{"formula": "MgTiRuIr", "sg": "F-43m", "xc": "DFT-LDA", "density of states within about 0.2 eV of the Fermi level [states/eV per atom]": 0.708, "mean Fermi velocity [10⁵ m/s]": 4.407}
{"formula": "Zr₄B₂TeSe", "sg": "P-6m2", "case": "on the lattice of Zr4C2TeSe", "xc": "r2SCAN meta-GGA", "density of states within about 0.2 eV of the Fermi level [states/eV per atom]": 0.458}
{"formula": "WCuNi₂ intermetallic", "sg": "I-4m2", "xc": "DFT (PBEsol)", "density of states within about 0.2 eV of the Fermi level [states/eV per atom]": 0.932, "mean Fermi velocity [10⁵ m/s]": 2.165, "shear modulus (Hill average) [GPa]": 68.37, "Young's modulus (Hill average) [GPa]": 188.2, "elastic constant C11 [GPa]": 319.0, "elastic constant C12 [GPa]": 222.6}
{"formula": "MoPd3", "sg": "I4/mmm", "xc": "SCAN+rVV10", "density of states within about 0.2 eV of the Fermi level [states/eV per atom]": 0.677, "mean Fermi velocity [10⁵ m/s]": 4.179}
{"formula": "BaGa4Si3", "sg": "P4/mmm", "case": "on the lattice of BaGa4Al3", "xc": "DFT (PBEsol)", "density of states within about 0.2 eV of the Fermi level [states/eV per atom]": 0.350}
{"formula": "Ag₂In₂Se₃S", "sg": "Pm", "case": "-1% uniaxial strain along [010]", "xc": "LAK", "density of states within about 0.2 eV of the Fermi level [states/eV per atom]": 0.033}
{"formula": "RbLiCdF6", "sg": "P312", "xc": "DFT-LDA", "density of states within about 0.2 eV of the Fermi level [states/eV per atom]": 1.098}
{"formula": "BaPdSiGe₂", "sg": "I4mm", "case": "+3% biaxial strain in the (100) plane", "xc": "DFT (PBEsol)", "density of states within about 0.2 eV of the Fermi level [states/eV per atom]": 0.369, "energy relative to the unstrained cell [meV/atom]": 14.14, "mean in-plane stress, positive in tension [GPa]": 3.446}
{"formula": "titanium gold carbide Ti₂AuC", "sg": "P6₃/mmc", "xc": "r2SCAN meta-GGA", "density of states within about 0.2 eV of the Fermi level [states/eV per atom]": 0.754}
{"formula": "ScNi4Au", "sg": "F-43m", "case": "+3.6% uniaxial strain along [111]", "xc": "SOGGA", "density of states within about 0.2 eV of the Fermi level [states/eV per atom]": 1.085, "energy relative to the unstrained cell [meV/atom]": 11.89, "uniaxial stress, positive in tension [GPa]": 8.388}
{"formula": "TiHfAu intermetallic", "sg": "P-3m1", "case": "on the lattice of TiNbAu", "xc": "r2SCAN meta-GGA", "density of states within about 0.2 eV of the Fermi level [states/eV per atom]": 1.098, "Drude plasma energy (mean over directions) [eV]": 3.199, "Drude plasma energy (in the basal plane) [eV]": 3.037, "Drude plasma energy (along c) [eV]": 3.499, "resistivity times mean free path, ρλ (mean over directions) [10⁻¹⁶ Ω m²]": 11.94, "resistivity times mean free path, ρλ (in the basal plane) [10⁻¹⁶ Ω m²]": 13.35}
{"formula": "NbNiSn intermetallic", "sg": "F-43m", "case": "at 3 GPa", "xc": "HSE06 hybrid DFT", "density of states within about 0.2 eV of the Fermi level [states/eV per atom]": 0.721, "mean Fermi velocity [10⁵ m/s]": 3.608}
{"formula": "AgGeSeS₂", "sg": "C2/m", "xc": "optB88-vdW", "density of states within about 0.2 eV of the Fermi level [states/eV per atom]": 0.593}
{"formula": "Co₂LiSn intermetallic", "sg": "Fm-3m", "case": "on the lattice of Co2FeSn", "xc": "r²SCAN+rVV10", "density of states within about 0.2 eV of the Fermi level [states/eV per atom]": 0.510, "mean Fermi velocity [10⁵ m/s]": 4.491, "largest spin moment on one atom [μB]": 0.000}
{"formula": "Cd₄Bi intermetallic", "sg": "P-3m1", "case": "on the lattice of In4Bi", "xc": "HSE06 hybrid DFT", "density of states within about 0.2 eV of the Fermi level [states/eV per atom]": 0.417}
{"formula": "KCsAl2Si2", "sg": "P4mm", "xc": "HSE06 hybrid DFT", "density of states within about 0.2 eV of the Fermi level [states/eV per atom]": 0.078}
{"formula": "Cu3Au-type TiIr₃", "xc": "DFT (PBEsol)", "density of states within about 0.2 eV of the Fermi level [states/eV per atom]": 0.666, "mean Fermi velocity [10⁵ m/s]": 4.910, "Drude plasma energy (mean over directions) [eV]": 6.119, "resistivity times mean free path, ρλ (mean over directions) [10⁻¹⁶ Ω m²]": 7.538}
{"formula": "Ta₂Nb₂Pt intermetallic", "sg": "Cm", "case": "+1.2% uniaxial strain along [010]", "xc": "BEEF-vdW", "density of states within about 0.2 eV of the Fermi level [states/eV per atom]": 0.840, "energy relative to the unstrained cell [meV/atom]": 1.154, "uniaxial stress, positive in tension [GPa]": 1.802}
{"formula": "Pt₅Al₃ intermetallic", "sg": "Cmmm", "xc": "WC", "density of states within about 0.2 eV of the Fermi level [states/eV per atom]": 0.315}
{"formula": "B2 nickel monoaluminide", "sg": "Pm-3m", "xc": "r²SCAN+rVV10", "density of states within about 0.2 eV of the Fermi level [states/eV per atom]": 0.401, "mean Fermi velocity [10⁵ m/s]": 7.177}
{"formula": "HfTiAu₂ intermetallic", "sg": "P4mm", "xc": "optPBE-vdW", "density of states within about 0.2 eV of the Fermi level [states/eV per atom]": 0.535, "mean Fermi velocity [10⁵ m/s]": 4.291}
{"formula": "Zr₂MoRu intermetallic", "sg": "Fm-3m", "xc": "HSE06 hybrid DFT", "density of states within about 0.2 eV of the Fermi level [states/eV per atom]": 0.905, "mean Fermi velocity [10⁵ m/s]": 4.941}
{"formula": "SrMg₂InZn intermetallic", "sg": "I4mm", "case": "on the lattice of SrMg2InSn", "xc": "HSE06 hybrid DFT", "density of states within about 0.2 eV of the Fermi level [states/eV per atom]": 0.531}
{"formula": "Mg₃RhCu₂ intermetallic", "sg": "P-3m1", "xc": "TASK", "density of states within about 0.2 eV of the Fermi level [states/eV per atom]": 0.336}
{"formula": "scandium indium oxide Sc₂In₂O", "sg": "R-3m", "xc": "DFT (PBEsol)", "density of states within about 0.2 eV of the Fermi level [states/eV per atom]": 0.425, "shear modulus (Hill average) [GPa]": 43.26, "Young's modulus (Hill average) [GPa]": 111.9, "elastic constant C11 [GPa]": 165.9, "elastic constant C12 [GPa]": 42.93, "elastic constant C13 [GPa]": 51.24}
{"formula": "Fe₂Co intermetallic", "sg": "P-3m1", "xc": "DFT-LDA", "density of states within about 0.2 eV of the Fermi level [states/eV per atom]": 0.845, "spin polarisation near the Fermi level [%]": -12.37, "largest spin moment on one atom [μB]": 2.494}
{"formula": "TaRu₂ intermetallic", "sg": "I4/mmm", "xc": "TASK", "density of states within about 0.2 eV of the Fermi level [states/eV per atom]": 0.739, "mean Fermi velocity [10⁵ m/s]": 4.466}
{"formula": "L21 MnCo₂Si", "case": "+1.5% biaxial strain in the (110) plane", "xc": "WC", "density of states within about 0.2 eV of the Fermi level [states/eV per atom]": 0.316, "mean Fermi velocity [10⁵ m/s]": 4.959, "spin polarisation near the Fermi level [%]": 99.42, "largest spin moment on one atom [μB]": 2.900, "lab value": "unstrained MnCo2Si (Heusler, Fm-3m): ordered moment 3.57 μB (for Mn)"}
{"formula": "YPtAuAg intermetallic", "sg": "I-4m2", "case": "-0.5% uniaxial strain along [001]", "xc": "DFT (PBEsol)", "density of states within about 0.2 eV of the Fermi level [states/eV per atom]": 0.385, "mean Fermi velocity [10⁵ m/s]": 5.456, "energy relative to the unstrained cell [meV/atom]": 0.211, "uniaxial stress, positive in tension [GPa]": -0.575}
{"formula": "Mg₄CuAg₂ intermetallic", "sg": "R-3m", "xc": "LDA (VWN)", "density of states within about 0.2 eV of the Fermi level [states/eV per atom]": 0.325}
{"formula": "LaPd₄Zn intermetallic", "sg": "F-43m", "xc": "r2SCAN meta-GGA", "density of states within about 0.2 eV of the Fermi level [states/eV per atom]": 0.390, "Drude plasma energy (mean over directions) [eV]": 3.924, "resistivity times mean free path, ρλ (mean over directions) [10⁻¹⁶ Ω m²]": 16.39}
{"formula": "strontium iridium germanide SrIrGe₂", "sg": "R-3m", "xc": "DFT (PBEsol)", "density of states within about 0.2 eV of the Fermi level [states/eV per atom]": 0.580, "mean Fermi velocity [10⁵ m/s]": 4.126, "shear modulus (Hill average) [GPa]": 33.46, "Young's modulus (Hill average) [GPa]": 88.78, "elastic constant C11 [GPa]": 178.8, "elastic constant C12 [GPa]": 92.32}